First-principles data

CH3F adsorbed on Al-terminated NiAl(100) by rev-vdW-DF2 => adsorption zero-point energy difference, adsorbed minus free state 0.03 eV, net Bader charge of the adsorbate -0.13 e, adsorbate-induced work function change, one adsorbate per 1.0 nm² -0.80 eV, highest unscaled harmonic adsorbate frequency ω_max 3094 cm-1